Calculations on intermetallic ThIrBi (space group No. 216) with the relaxation of a second structure type (r2SCAN) yield a theoretical KS band gap (ZrBeSi prototype structure) of 0.00 eV.
Calculations on YPtSb (space group F-43m) (type: ZrBeSi) with a second structure type yield a theoretical KS band gap (ZrBeSi prototype structure) of 0.00 eV.
With the relaxation of a second structure type (r2SCAN), we obtain for the palladium cadmium antimonide PdCdSb (space group No. 216) a theoretical KS band gap (ZrBeSi prototype structure) of 0.00 eV.